Computed values

Q: What does HSE06 give for a neutral vacancy on the Ag sublattice (site 2 of 2) in monoclinic AgS2 (#9) (36-atom cell, S-rich) (remark: doubtful: it includes the strain energy of another functional's geometry)?
A: The defect formation energy is 1.60 eV.

Task: estimate the r2SCAN+SOC result for Ti4InSnC2 (P-6m2).
Answer: DOS within ~0.4 eV of E_F 0.404 states/eV per atom

Task: estimate the PBEsol result for Ni incorporated on the Co sublattice in tetragonal CoAgAl2 (#119) (1 in 9).
Answer: DOS within ~0.4 eV of E_F 0.428 states/eV per atom

Q: What does r²SCAN give for Cd incorporated on the In sublattice in tetragonal Ti5In2Bi (#139) (1 in 8)?
A: The lattice parameter a is 4.203 Å, the lattice parameter c is 16.97 Å, the doped-site bond distance d_avg, averaged over the 12 nearest neighbours is 2.988 Å and the change in cell volume per atom is -0.158 %.